Simulation summary

neutral Ba atom interacting with a neutral Os atom in vacuum, lowest electronic state found, head-on collision, by centre-of-mass energy | scalar-relativistic CCSD(T) (remark: not checked against measurements; lacks spin-orbit coupling, which matters here) | classical turning point at 1 eV 1.946 Å | classical turning point at 3 eV 1.858 Å | classical turning point at 10 eV 1.697 Å | classical turning point at 30 eV 1.505 Å | classical turning point at 100 eV 1.257 Å
on Cu(111), the step SiHOC(CH3)(CHC(CH3)(O))(a) → acac(a) + SiH(a), acac: acetylacetonate | harmonic transition-state theory on RPBE//rev-vdW-DF2 | log10(k1/s⁻¹), forward step, T = 200 °C 4.8 | log10(k1/s⁻¹), forward step, T = 300 °C 6.2 | log10(k1/s⁻¹), forward step, T = 400 °C 7.2 | lg(k_rev/s⁻¹) at 300 °C, site-normalised, unit coverages 10.9
anatase TiO2(101) fluorinated to 10.3 F per nm², reaction Ti(hfac)4* → Ti vacancy + Ti(hfac)4(g) at a top Ti atom (originally bonded to 4 O and 2 F), 1.16 nm² cell | rev-vdW-DF2//r2SCAN+rVV10 (remark: not checked against measurements; crowded by its periodic images) | energy required for desorption of the etch product 1.35 eV
c-Si, substitutional Tc, charge 0, spin 1/2, about D2d symmetry, nucleus: Tc with 4 Si at 2.37 Å, part of the defect and with the most spin | r2SCAN on HSE06 geometries | local spin population from Voronoi analysis 0.895 electrons
elementary step Al(CH3)3F* + * → Al(CH3)2F* + CH3* on Mo(321) | harmonic transition-state theory on rev-vdW-DF2 (remark: this method missed its lab check on barriers; the barrier may be far too high, as the path may not begin at the reactant's lowest pose; the path may not begin at the reactant's pose) | lg(k_rev/s⁻¹) at 300 °C, site-normalised, unit coverages -0.9
gas-phase dissociative ionization e⁻ + IrMeF3 → IrMeF2 + F⁺ + 2 e⁻ | ωB97M-V//ωB97X-D3(BJ) (remark: not checked against measurements; a ground state's spin is unsure) | Eth (thermochemical, 0 K) 20.16 eV
the gas-phase dissociative electron attachment e⁻ + SnCl3(NC4H8) → SnCl2(NC4H8) + Cl⁻, ligand: pyrrolidino | r2SCAN-D4//ωB97X-D3(BJ) (remark: not checked against measurements) | Eth (thermochemical, 0 K) -0.59 eV
thermal ALD of Rh on Rh(111) from alternating pulses of (η5-C5H5)Rh(CO)2 and (CH3)3CNH2, doses: 10 Pa for 2 s then 100 Pa for 10 s, with 5 s purges | a mean-field microkinetic model on optB88-vdW//rev-vdW-DF2 (worse than guessing on published processes) (remark: this model missed its lab check; the model has no sink for the precursor's carbon, so any that stays limits growth; no growth of Rh, with solid C favoured; that may be false, as this functional puts deposition too far uphill) | net Rh loading per cycle at T = 100 °C 0.00 atoms/nm² | net Rh loading per cycle at T = 200 °C 0.00 atoms/nm² | net Rh loading per cycle at T = 300 °C 0.00 atoms/nm² | net Rh loading per cycle at T = 400 °C 0.00 atoms/nm²
Sr-doped, O-deficient tetragonal ZrO2 (P42/nmc) with Sr on 3.12% of cation sites and compensating vacancies on 1.56% of O sites, clamped to the polar phase's (001) plane at 0% biaxial strain, in its own lowest orientation, one quasi-random Zr31SrO63 cell | r2SCAN+rVV10 | average effective coordination number of Sr 6.8 | d_mean(Sr), bond length 2.445 Å | average effective coordination number of Zr 6.4 | d_mean(Zr), bond length 2.144 Å | average effective coordination number of O 3.2 | d_mean(O), bond length 2.147 Å
Pca2₁ Hf0.5Zr0.5O2 with 6.25% Al on cation sites, compensated by vacancies on 1.56% of O sites, stress-free, one quasi-random Hf15Zr15Al2O63 cell | r2SCAN (remark: not checked against measurements) | K_VRH 195 GPa | GH 90 GPa
the gas-phase ion-pair formation e⁻ + LuMe → Lu⁺ + CH3⁻ + e⁻ | r2SCAN-D4//ωB97X-D3(BJ) (remark: not checked against measurements) | Eth (thermochemical, 0 K) 8.93 eV
gaseous GaMe2(SiH3), name: dimethyl(silyl)gallium | ωB97M-V//ωB97X-D3(BJ) (remark: not checked against measurements) | vertical ionization potential 9.11 eV | AIE 8.23 eV | adiabatic electron affinity (EA_a) 0.35 eV | vertical detachment energy of the anion 1.06 eV
Al_Mo in Mo3Si(110) (Si-terminated, site depth 1.5 Å) | BEEF-vdW on rescaled rev-vdW-DF2 geometries (remark: the same calculation in rev-vdW-DF2 missed its lab check on pure metals) | substitutional formation energy E_form (Al supplied by solid aluminum, Mo removed to solid molybdenum) 0.53 eV | energy of segregation from the corresponding site 4.1 Å deep to this site (negative if favorable) -0.19 eV
adsorbed cyclo[CH2CH2CH2CHCH] on the Ni-terminated δ-Ni2Si(100) surface (axes b < a < c) | rev-vdW-DF2 | ΔE_ZPE,ads 0.01 eV | q_Bader(ads) -0.06 e | adsorption-induced work function change at a coverage of one adsorbate per 1.05 nm² -0.70 eV | upper end of the adsorbate's harmonic vibrational spectrum 3083 cm-1
Be-doped rock-salt MgO (4 Be replacing Mg in 16 formula units), one quasi-random cell, (001) film at +1% biaxial strain, space group P1 | r2SCAN+rVV10 (remark: not checked against measurements) | average bond length at the Be sites 1.595 Å | d_min of Be bonds 1.549 Å | effective CN of Be atoms 3 | maximum displacement d_max of Be from its ideal site 0.97 Å | average bond length at the Mg sites 2.086 Å | d_min of Mg bonds 1.971 Å
CH3 on Al/Rh-terminated RhAl(110) | RPBE//rev-vdW-DF2 (remark: the same calculation in rev-vdW-DF2 missed its lab check) | adsorption energy, with more negative values meaning stronger binding -1.36 eV | ΔEf [CH4(g)/H2(g) reference] 1.02 eV